Q: What does r²SCAN give for Ir4MnGe6 [I-42m] (on the lattice of MnCo4Ge6)?
A: The C13 is 280.8 GPa, the C33 is 517.8 GPa, the C44 is 98.10 GPa, the largest local spin magnetic moment μ_spin is 4.274 μB, the Poisson's ratio (Voigt–Reuss–Hill average) is 0.381 and the longitudinal sound velocity vl (polycrystalline) is 6.111 km/s.

Task: estimate the HSE result for SnCaC2O6 [R-3].
Answer: CBM effective mass 1.13 m₀

Q: What does GGA-PBEsol give for PdCs2Te2 [Immm]?
A: The a-axis length is 4.069 Å, the b lattice parameter is 8.194 Å, the lattice constant c is 11.14 Å, the crystallographic density Dx is 5.610 g/cm3 and the avg. NN distance rNN is 3.103 Å.

Q: What does HSE give for Ni2Pt3CoSi3 [Imm2] (+1.5% uniaxial strain along [001])?
A: The calculated energy band gap is 0.00 eV.

Task: estimate the SCAN result for PtCu3Al6 [P3m1].
Answer: density of electronic states g(E) within roughly 0.2 eV on either side of the Fermi level 0.274 states/eV per atom

Task: estimate the GGA-PBEsol result for RhRuSc4 [I422] (at 4 GPa).
Answer: C33 204.9 GPa, C44 15.57 GPa, Poisson's ratio (Voigt–Reuss–Hill average) 0.380, longitudinal sound velocity vl (polycrystalline) 5.255 km/s, vt (polycrystal) 2.313 km/s and Debye temperature from elastic constants 293.3 K

Task: estimate the GGA-PBEsol result for Pt2Ca3Sr2 [C2/m].
Answer: bulk modulus B 32 GPa

Q: What does PET-OMAD-S (machine-learned potential) give for KZrS2 [R-3m]?
A: The isotropic shear modulus μ (Hill approximation) is 35.50 GPa, the Young's modulus E in the Hill approximation is 89.17 GPa, the C11 is 113.8 GPa, the C12 is 31.52 GPa, the C13 is 39.51 GPa and the C33 is 99.78 GPa.

Q: What does GGA-PBEsol give for Ti3HfSi4 [Pmmm]?
A: The V/N is 14.9 Å³/atom.

Q: What does PET-OMAD-S (machine-learned potential) give for Hf5P4 [I4/m]?
A: The isotropic shear modulus μ (Hill approximation) is 39.21 GPa, the Young's modulus E in the Hill approximation is 105.6 GPa, the C11 is 160.1 GPa, the C12 is 124.4 GPa, the C13 is 71.51 GPa and the C33 is 176.6 GPa.

Task: estimate the SevenNet-0 (machine-learned potential) result for HfTaCoSi2 [I-4m2].
Answer: V/N 15.4 Å³/atom

Task: estimate the PBEsol+SOC result for Pd6Pt2Fe [C2/m] (+4.5% shear strain between [001] and [010]).
Answer: magnetic moment 0.54 μB per atom